Compound  Space group  Functional  ω_p,a [eV]  Intraband plasma frequency for b-axis polarisation [eV]  Plasma frequency ω_p along c [eV]  ω_p (maximum over directions) [eV]
Bi3SnAs6  R3m  r2SCAN+rVV10  2.85  2.85  2.55  2.85